Computed values

PbFCl-type CaBrF (space group P4/nmm) / r2SCAN+rVV10 / volumetric mass density: 3.89 g/cm3 / atomization energy per atom: 4.86 eV/atom